Computed values

Q: What does DFT (PBEsol) give for trigonal Zn5Cd3S6Se2 (space group P3m1, No. 156)?
A: The Debye temperature from elastic wave velocities is 266.6 K.

Q: What does HSE06 hybrid DFT give for cubic Na3TeO4Cl (space group P-43m, No. 215)?
A: The atomic volume is 18.1 Å³ per atom.